Simulation summary

compound, case, theory, remark, result
Gd-doped polar orthorhombic HfO₂ (Pca2₁) with Gd on 6.25% of cation sites and charge-compensating vacancies on 1.56% of O sites, "(001)-oriented film, ε = -2% (biaxial), one Hf₃₀Gd₂O₆₃ special quasirandom structure, monodomain, x1 along the long cell axis, x3 along P referenced to fluorite", PBEsol, not checked against measurements, "effective d33 of a film clamped by its substrate, along the film normal -2.11 pm/V"
non-crystalline In–Ga–Zn oxide with [In]:[Ga]:[Zn] = 2:3:1, "O atom (neighbours Ga at 1.85 Å (which has 4 O), Ga at 2.01 Å (5 O), In at 2.15 Å (6 O); 2.48 Å from the defect) at an O vacancy holding one H (charge 0; as H on metal; the missing O was bonded to 1 In and 2 Ga; nearest metals In at 1.8 Å, Ga at 1.9 Å, Ga at 2.4 Å, Zn at 2.8 Å and In at 3.0 Å)", r2SCAN, a learned potential made the glass; this form is never the stable one in HSE06, s contribution to the local spin moment in the PAW sphere 0.003 electrons; p-orbital spin population in the atom's PAW sphere 0.040 electrons